MnBaAsCl (Cm), ε_biax = +2.4% in the (001) plane; rev-vdW-DF2; largest local magnetic moment (spin contribution) 4.064 μ_B; strain energy per atom 6.511 meV atom⁻¹; mean in-plane stress σ∥ (positive = tensile) 1.520 GPa
SnIn4Mn11 (P2/m); PBE; largest local magnetic moment (spin contribution) 3.300 μ_B
Eu3Co7Ni2Ga6 (Amm2); PBE+U; largest local magnetic moment (spin contribution) 6.720 μ_B
Pb2Co4O9F2 (C2/m); r²SCAN; largest local magnetic moment (spin contribution) 2.410 μ_B
Os12EuC6 (R-3m); PBE+U; largest local magnetic moment (spin contribution) 6.670 μ_B
Y2Cr12Sb7 (P3); PBE; largest local magnetic moment (spin contribution) 3.280 μ_B
In3Au3Eu (Pmmn); PBE+U; largest local magnetic moment (spin contribution) 6.740 μ_B
Ba4AuMnO6 (Cmcm); PBE+U; largest local magnetic moment (spin contribution) 4.180 μ_B
GeTi2VO8 (Cmm2), in the unit cell of HfTi2VO8; revPBE; largest local magnetic moment (spin contribution) 0.913 μ_B
cubic LaCoO3 (Pm-3m), at 3 GPa; r²SCAN; largest local magnetic moment (spin contribution) 0.001 μ_B
CsFeV2O7 (P2/c); PBE+U; largest local magnetic moment (spin contribution) 4.290 μ_B
MnAlP2S6, sheet; LDA; largest local magnetic moment (spin contribution) 4.151 μ_B